Calculated properties

## monoclinic hafnium dioxide [P21/c, monoclinic], vacancy–Ti defect pair (Va(Hf)–Ti(Hf))
PBE0 results
remark: the host may rearrange around Ti_Hf–v_Hf(0); Ti_Hf–v_Hf can rearrange into a lower defect; the host may rearrange around v_Hf(0)
association energy for Ti(Hf)⁰ + Va(Hf)⁰ → (Ti(Hf)-Va(Hf))⁰ (isolated defects minus complex): 0.43 eV

## chalcopyrite Ga2AsP [I-42d, tetragonal], vacant Ga site (Va(Ga))
r2SCAN with HSE06 band edges results
remark: further charges may be stable
unpaired electron number in the q = +1 state: 0.00
unpaired electron number in the q = -1 state: 2
unpaired electron number in the q = -2 state: 1
unpaired electron number in the q = -3 state: 0.00

## Al3GaN4(110) surface [P-43m, cubic], GaAlN2 termination above Al2N2 and, on the other side, Al2N2 termination above GaAlN2
r2SCAN results
avg. surface energy γ_s: 2.40 J m⁻²
height of occupied surface states above the valence-band maximum (VBM): 0.55 eV
lowest empty surface level below the bottom of the conduction band: 0.57 eV
mean direction-averaged surface stress (tensile positive): -0.9 N/m

## paraelectric hexagonal YMO(10-11) surface, half a plane of Y termination above 2 O
r2SCAN+U results
scalar surface stress ½ Tr f (positive if tensile): -0.4 N/m

## gallium(III) nitride, Ru replacing Ga (Ru(Ga)), in the growth limit that most favours this defect
r2SCAN with HSE06 band edges results
remark: further charges may be stable
formation energy ΔE_f with the Fermi level at the center of the bandgap: 4.35 eV

## Sn2TeSe6(10-1) surface [C2/m, monoclinic], half a plane of Se termination above half a plane of Se, Sn, Se and Sn, from the bulk band edges
r2SCAN+rVV10 results
conduction band minimum below the vacuum level: 5.5 eV

## Bi2MnCa [P4/nmm, tetragonal], As as a dilute alloying solute
r2SCAN+rVV10 results
remark: it replaces Bi; with a chemical potential of -0.12 eV for the replaced atom
dissolution energy from the elemental solute: -0.94 eV

## ZnMgS2 [P-4m2, tetragonal], vacant S site (Va(S))
r2SCAN with HSE06 band edges results
remark: further charges may be stable
zero-phonon line for hole capture in charge state 0: 1.97 eV
relaxation energy E_rel (hole capture, initial charge 0): 1.25 eV
mean energy of the phonons coupled to hole capture by a centre of charge 0: 20 meV
lower bound on the Huang–Rhys factor S for hole capture in charge state 0: 61.0
crossing-point barrier for nonradiative multiphonon hole capture by the center in charge state 0: 0.10 eV
luminescence band maximum for radiative capture of a hole by the defect with charge 0: 0.72 eV